PuAl₂Ge (space group #123) / r²SCAN / E_form: -0.4 eV atom⁻¹
AgAlSnS₄ (space group #95) / r²SCAN / E_form: -0.7 eV atom⁻¹
Ti3Re2Sn (space group P4/mmm) / r²SCAN / E_form: -0.4 eV atom⁻¹
Ta₃Te₂ (space group #139) / vdW-DF-cx / E_form: -0.2 eV atom⁻¹
Dy₄Te₃S₄ (space group #12) / r²SCAN / E_form: -2.0 eV atom⁻¹
Pt₇Ga (space group #225) / r²SCAN / E_form: -0.2 eV atom⁻¹
Nb₃S₂ (space group #139) / r2SCAN+rVV10 / E_form: -0.9 eV atom⁻¹
B1 MgO / r2SCAN+rVV10 / E_form: -3.0 eV atom⁻¹; vs experiment: formation enthalpy -601.7 kJ/mol (NaCl type, 298 K)
Nb4N3 (space group P-31m) / r²SCAN / E_form: -1.1 eV atom⁻¹
MnSnI₄ (space group #13) / r2SCAN+rVV10 / E_form: -0.7 eV atom⁻¹
Nb₃W (space group #225) / r2SCAN+rVV10 / E_form: 0.0 eV atom⁻¹
Be8Si7CAs4P12 (space group P1) / HSE / E_form: -0.3 eV atom⁻¹
Tm₃Cu₃Bi₄ (space group #220) / r²SCAN / E_form: -0.5 eV atom⁻¹
Ge4TeSe3 (space group Pmn21) / r2SCAN+rVV10 / E_form: -0.1 eV atom⁻¹
Fe8PtGa7Te8O48 (space group P312) / HSE / E_form: -1.3 eV atom⁻¹
Ag16In8Al8OSe31 (space group P1) / r²SCAN / E_form: -0.7 eV atom⁻¹
BaGa2As2 (space group P21/c) / r2SCAN+rVV10 / E_form: -0.8 eV atom⁻¹
Er₂SnI₂ (space group #166) / HSE06+D3 / E_form: -1.3 eV atom⁻¹
Ta₃Cu₂ (space group #139) / optB86b-vdW / E_form: 0.0 eV atom⁻¹
Ca₄Fe₃CrO₁₀ (space group #14) / r2SCAN+U / E_form: -2.5 eV atom⁻¹
monoclinic NbTe₂ (space group #12) / r²SCAN / E_form: -0.5 eV atom⁻¹
Ba24W7SeO48 (space group Fm-3m) / HSE / E_form: -2.6 eV atom⁻¹
CaAgIn₄ (space group #63) / revTPSS / E_form: -0.3 eV atom⁻¹
AlTi₂O₅ (space group #63) / r²SCAN / E_form: -3.3 eV atom⁻¹
Mg2Ag6Ga3 (space group P-1) / r²SCAN / E_form: -0.1 eV atom⁻¹
SrPb₁₅Se₁₆ (space group #229) / r2SCAN+rVV10 / E_form: -0.8 eV atom⁻¹
SrCa₇V₈O₁₆ (space group #5) / r²SCAN / E_form: -2.7 eV atom⁻¹
Ag₂HgGeSe₂S₂ (space group #5) / r²SCAN / E_form: -0.3 eV atom⁻¹
Pr₃Ni₄As₄ (space group #71) / r²SCAN / E_form: -1.0 eV atom⁻¹
Mg3BiSb (space group P3m1) / r2SCAN+rVV10 / E_form: -0.4 eV atom⁻¹
weberite-type Y₃TaO₇ (space group #20) / r²SCAN / E_form: -3.7 eV atom⁻¹
Hg₃W₂O₉ (space group #11) / HSE / E_form: -1.3 eV atom⁻¹